Simulation summary

When Sr6GaRu2O12 (C2/m) is calculated with r2SCAN meta-GGA, the rms vibrational amplitude of strontium along a single axis at T = 298 K is 0.080 Å, the rms vibrational amplitude of gallium along a single axis at T = 298 K is 0.061 Å, the rms vibrational amplitude of ruthenium along a single axis at T = 298 K is 0.054 Å and the rms vibrational amplitude of oxygen along a single axis at T = 298 K is 0.094 Å. When BiAlO3 (Pcca, #54) is calculated with r2SCAN meta-GGA, the rms vibrational amplitude of bismuth along a single axis at T = 298 K is 0.080 Å, the rms vibrational amplitude of aluminum along a single axis at T = 298 K is 0.070 Å and the rms vibrational amplitude of oxygen along a single axis at T = 298 K is 0.094 Å. We ran r2SCAN meta-GGA on Cs2Cd(SeO3)2 (R-3m, #166) and found that its rms vibrational amplitude of cesium along a single axis at T = 298 K is 0.132 Å, its rms vibrational amplitude of cadmium along a single axis at T = 298 K is 0.104 Å, its rms vibrational amplitude of selenium along a single axis at T = 298 K is 0.104 Å and its rms vibrational amplitude of oxygen along a single axis at T = 298 K is 0.129 Å. When KO3 (I4/mcm) is calculated with r2SCAN meta-GGA, the rms vibrational amplitude of potassium along a single axis at T = 298 K is 0.159 Å and the rms vibrational amplitude of oxygen along a single axis at T = 298 K is 0.188 Å.